DFT results

Mg2VO3 (magnesium vanadium oxide) in C2/m, #12 / r2SCAN (remark: the magnetic order is undecided) / largest atomic moment 2.11 μB / lead of parallel spins over the best other order -296 meV per magnetic atom
Ca4NiCo2O9 (calcium nickel cobalt oxide) in P1, #1 / r2SCAN / largest atomic moment 2.74 μB / magnetisation 0.00 T / lead of parallel spins over the best other order -6 meV per magnetic atom
LiBaMnO3 (lithium barium manganese oxide) in C2/m, #12 / r2SCAN+U / largest atomic moment 2.66 μB / magnetisation 0.00 T / lead of parallel spins over the best other order -48 meV per magnetic atom
Cs2Co2O5 in Cmce / r2SCAN+rVV10 / largest atomic moment 2.63 μB / magnetisation 0.00 T / lead of parallel spins over the best other order -571 meV per magnetic atom
RuNbI6 in F222 / r2SCAN+rVV10 (remark: the magnetic order is undecided) / largest atomic moment 0.50 μB / magnetisation 0.06 T / size of the spin polarisation at Fermi level 13 % / lead of parallel spins over the best other order 2 meV per magnetic atom
YTi2Te4 (yttrium titanium telluride) in C2/m, #12 / r2SCAN / largest atomic moment 1.18 μB / magnetisation 0.00 T / size of the spin polarisation at Fermi level 0.0 % / lead of parallel spins over the best other order -6 meV per magnetic atom
Rb2Co2O5 in Cccm / r2SCAN+U / largest atomic moment 2.79 μB / magnetisation 0.00 T / lead of parallel spins over the best other order -496 meV per magnetic atom
Sr2TiRuO6 in I4/m / r2SCAN+U / largest atomic moment 1.12 μB / magnetisation 0.19 T / size of the spin polarisation at Fermi level 100 % / lead of parallel spins over the best other order 58 meV per magnetic atom
Fe-Rh compound FeRh3 in Pm-3m, #221 / PBE / largest atomic moment 2.95 μB / magnetisation 0.00 T / size of the spin polarisation at Fermi level 0.0 % / lead of parallel spins over the best other order -49 meV per magnetic atom
MnF3 (manganese fluoride) in Pnma, #62 / r2SCAN+U / largest atomic moment 3.30 μB / magnetisation 0.89 T / lead of parallel spins over the best other order 4 meV per magnetic atom; vs expt.: MnF3 (monoclinic, C2/c): ordered moment 4 μB (for Mn, neutron diffraction)
LiLaVO4 (lithium lanthanum vanadium oxide) in P4/nmm, #129 / r2SCAN+U / largest atomic moment 0.70 μB / magnetisation 0.00 T / lead of parallel spins over the best other order -63 meV per magnetic atom
UTiTe3 (uranium titanium telluride) in Cmcm, #63 / PBE / largest atomic moment 2.53 μB / magnetisation 0.31 T / size of the spin polarisation at Fermi level 87 % / lead of parallel spins over the best other order 13.9 meV per magnetic atom
K-La-Mn compound K8LaMn in C2/m, #12 / r2SCAN / largest atomic moment 3.66 μB / magnetisation 0.00 T / size of the spin polarisation at Fermi level 0.0 % / lead of parallel spins over the best other order -6 meV per magnetic atom
NaGdHgO3 (sodium gadolinium mercury oxide) in P21/m, #11 / r2SCAN / largest atomic moment 6.83 μB / magnetisation 0.00 T / lead of parallel spins over the best other order -3 meV per magnetic atom
V2Cs2Br5F in Amm2, #38 / r2SCAN+U / largest atomic moment 2.17 μB / magnetisation 0.00 T / lead of parallel spins over the best other order -71 meV per magnetic atom
Fe-Pd-Pt compound Fe2PdPt in P4/mmm, #123 / r2SCAN / largest atomic moment 3.28 μB / magnetisation 1.50 T / size of the spin polarisation at Fermi level 63 % / lead of parallel spins over the best other order 59 meV per magnetic atom
La-Co-Ni compound LaCoNi4 in P-6m2, #187 / r2SCAN / largest atomic moment 1.77 μB / magnetisation 0.42 T / size of the spin polarisation at Fermi level 63 % / lead of parallel spins over the best other order 21 meV per magnetic atom
VFeSb2O8 in Imm2, #44 / r2SCAN+U / largest atomic moment 4.00 μB / magnetisation 0.26 T / lead of parallel spins over the best other order -50 meV per magnetic atom
Na5Fe3O8 (sodium iron oxide) in P-1, #2 / r2SCAN+U / largest atomic moment 3.96 μB / magnetisation 0.21 T / lead of parallel spins over the best other order -10 meV per magnetic atom
Ca-Ni-Ru compound CaNiRu in Imma, #74 / r2SCAN / largest atomic moment 0.58 μB / magnetisation 0.19 T / size of the spin polarisation at Fermi level 38 % / lead of parallel spins over the best other order 2.9 meV per magnetic atom
RbCr2O4 (rubidium chromium oxide) in P21/m, #11 / r2SCAN+U (remark: the magnetic order is undecided) / largest atomic moment 2.16 μB / magnetisation 0.60 T / size of the spin polarisation at Fermi level 100 % / lead of parallel spins over the best other order 0.0 meV per magnetic atom
Y-Co-Rh compound YCo3Rh2 in P6/mmm, #191 / PBE / largest atomic moment 1.77 μB / magnetisation 0.77 T / size of the spin polarisation at Fermi level 53 % / lead of parallel spins over the best other order 25 meV per magnetic atom
RbFeF4 in P-6m2 / r2SCAN+U / largest atomic moment 3.93 μB / magnetisation 0.00 T / lead of parallel spins over the best other order -52 meV per magnetic atom
Gd-Fe-Ni-Ga compound GdFe4Ni2Ga6 in Immm, #71 / r2SCAN / largest atomic moment 7.08 μB / magnetisation 0.00 T / size of the spin polarisation at Fermi level 0.0 % / lead of parallel spins over the best other order -11 meV per magnetic atom